Computed values

* phosphorus dioxide fluoride (PO2F) (space group P2_12_12_1): r2SCAN+rVV10 single-crystal elastic constant C11 91.8 GPa, single-crystal elastic constant C12 24.4 GPa, single-crystal elastic constant C13 24.9 GPa, single-crystal elastic constant C22 30.4 GPa, single-crystal elastic constant C23 6.2 GPa, single-crystal elastic constant C33 44.2 GPa
* intermetallic V3PdPt12 (space group P4/mmm): r²SCAN density of states at the Fermi energy including spin-orbit interaction 0.98 per eV per atom